Na2TeF6 in P-31m was studied in r2SCAN, where its E_form equals -2.55 eV atom⁻¹. BiZnIn2O6 in R3 was studied in r2SCAN, where its E_form equals -1.49 eV atom⁻¹. Ba2MnIr3O12 in R-3m was studied in r2SCAN, where its E_form equals -1.56 eV atom⁻¹. Within r2SCAN, Ba2Pt6AlGe in C2/m is found to have an E_form of -0.81 eV atom⁻¹.